Computed values

Calculations on Hg4S2SeTe (P-4m2) with DFT-PBEsol yield an elastic constant C44 of 14.95 GPa, a Poisson's ratio (Voigt–Reuss–Hill average) of 0.388, a longitudinal sound speed in the polycrystalline material of 2.971 km s⁻¹, a transverse acoustic velocity v_T in polycrystalline form of 1.272 km s⁻¹ and a Debye temperature Θ_D from the average sound velocity of 140.3 K.
Calculations on SrSnSO6 (P312) with PET-OMat-S (machine-learned potential) yield an elastic constant C44 of 43.68 GPa, a Poisson's ratio (Voigt–Reuss–Hill average) of 0.274, a longitudinal sound speed in the polycrystalline material of 6.155 km s⁻¹, a transverse acoustic velocity v_T in polycrystalline form of 3.436 km s⁻¹ and a Debye temperature Θ_D from the average sound velocity of 481.3 K.
With PET-MAD-S 1.6 (machine-learned potential), we obtain for In2Ga3N4Sb (R3m) an elastic constant C44 of 8.82 GPa and a Poisson's ratio (Voigt–Reuss–Hill average) of 0.337.
Calculations on Hf3TiC4 (P4/mmm) with PET-MAD-S 1.6 (machine-learned potential) yield an elastic constant C44 of 161.4 GPa, a Poisson's ratio (Voigt–Reuss–Hill average) of 0.184, a longitudinal sound speed in the polycrystalline material of 6.457 km s⁻¹, a transverse acoustic velocity v_T in polycrystalline form of 4.019 km s⁻¹ and a Debye temperature Θ_D from the average sound velocity of 576.2 K.
With DFT-PBEsol, we obtain for In6P3As2Sb (P3m1) an elastic constant C44 of 21.80 GPa, a Poisson's ratio (Voigt–Reuss–Hill average) of 0.303, a hardness (Vickers, empirical estimate) of 3.908 GPa, a longitudinal sound speed in the polycrystalline material of 4.177 km s⁻¹, a transverse acoustic velocity v_T in polycrystalline form of 2.220 km s⁻¹ and a Debye temperature Θ_D from the average sound velocity of 243.9 K.
Calculations on MgHg2Zn3O6 (P3m1) with DFT-PBEsol yield an elastic constant C44 of 13.01 GPa, a Poisson's ratio (Voigt–Reuss–Hill average) of 0.412, a longitudinal sound speed in the polycrystalline material of 4.429 km s⁻¹, a transverse acoustic velocity v_T in polycrystalline form of 1.710 km s⁻¹ and a Debye temperature Θ_D from the average sound velocity of 243.3 K.
With SevenNet-0 (machine-learned potential), we obtain for Li2Cd2PSb (R3m) an elastic constant C44 of 17.53 GPa, a Poisson's ratio (Voigt–Reuss–Hill average) of 0.333, a longitudinal sound speed in the polycrystalline material of 3.562 km s⁻¹, a transverse acoustic velocity v_T in polycrystalline form of 1.781 km s⁻¹ and a Debye temperature Θ_D from the average sound velocity of 211.3 K.
Calculations on TiNb2WN4 (P3m1) with PET-OMAD-S (machine-learned potential) yield an elastic constant C44 of 175.2 GPa, a Poisson's ratio (Voigt–Reuss–Hill average) of 0.239, a longitudinal sound speed in the polycrystalline material of 7.580 km s⁻¹, a transverse acoustic velocity v_T in polycrystalline form of 4.436 km s⁻¹ and a Debye temperature Θ_D from the average sound velocity of 674.7 K.
Calculations on NaBaSb (P4/nmm) with PET-OMat-S (machine-learned potential) yield an elastic constant C44 of 16.24 GPa, a Poisson's ratio (Voigt–Reuss–Hill average) of 0.235, a longitudinal sound speed in the polycrystalline material of 3.289 km s⁻¹, a transverse acoustic velocity v_T in polycrystalline form of 1.937 km s⁻¹ and a Debye temperature Θ_D from the average sound velocity of 193.2 K.
With PET-OMat-S (machine-learned potential), we obtain for Ba2PI (P-3m1) an elastic constant C44 of 9.04 GPa, a Poisson's ratio (Voigt–Reuss–Hill average) of 0.282, a longitudinal sound speed in the polycrystalline material of 2.964 km s⁻¹, a transverse acoustic velocity v_T in polycrystalline form of 1.632 km s⁻¹ and a Debye temperature Θ_D from the average sound velocity of 156.8 K.
With DFT-PBEsol, we obtain for GaAl5N3P3 (P3m1) an elastic constant C44 of 51.45 GPa, a Poisson's ratio (Voigt–Reuss–Hill average) of 0.289, a hardness (Vickers, empirical estimate) of 8.710 GPa, a longitudinal sound speed in the polycrystalline material of 7.848 km s⁻¹, a transverse acoustic velocity v_T in polycrystalline form of 4.278 km s⁻¹ and a Debye temperature Θ_D from the average sound velocity of 577.2 K.
With PET-OMat-S (machine-learned potential), we obtain for CaCu2Zn2B (P4/mmm) an elastic constant C44 of 45.57 GPa, a Poisson's ratio (Voigt–Reuss–Hill average) of 0.285, a longitudinal sound speed in the polycrystalline material of 5.084 km s⁻¹, a transverse acoustic velocity v_T in polycrystalline form of 2.786 km s⁻¹ and a Debye temperature Θ_D from the average sound velocity of 371.8 K.
Calculations on Zr2TiRh (P4/mmm) with PET-OMat-S (machine-learned potential) yield an elastic constant C44 of 52.57 GPa, a Poisson's ratio (Voigt–Reuss–Hill average) of 0.349, a longitudinal sound speed in the polycrystalline material of 4.894 km s⁻¹, a transverse acoustic velocity v_T in polycrystalline form of 2.359 km s⁻¹ and a Debye temperature Θ_D from the average sound velocity of 296.2 K.
With PET-OMAD-S (machine-learned potential), we obtain for CaZnAl (P4/nmm) an elastic constant C44 of 22.30 GPa, a Poisson's ratio (Voigt–Reuss–Hill average) of 0.255, a longitudinal sound speed in the polycrystalline material of 4.853 km s⁻¹, a transverse acoustic velocity v_T in polycrystalline form of 2.782 km s⁻¹ and a Debye temperature Θ_D from the average sound velocity of 328.1 K.
Calculations on MgBePb2P4 (I-4) with PET-OMAD-S (machine-learned potential) yield an elastic constant C44 of 36.54 GPa, a Poisson's ratio (Voigt–Reuss–Hill average) of 0.301, a longitudinal sound speed in the polycrystalline material of 4.316 km s⁻¹, a transverse acoustic velocity v_T in polycrystalline form of 2.301 km s⁻¹ and a Debye temperature Θ_D from the average sound velocity of 268.5 K.
With DFT-PBEsol, we obtain for Na2TiWN4 (I-4) an elastic constant C44 of 45.00 GPa, a highest Γ-point phonon frequency of the simulation cell of 979.5 1/cm, a Poisson's ratio (Voigt–Reuss–Hill average) of 0.284, a longitudinal sound speed in the polycrystalline material of 5.012 km s⁻¹, a transverse acoustic velocity v_T in polycrystalline form of 2.752 km s⁻¹ and a Debye temperature Θ_D from the average sound velocity of 373.0 K.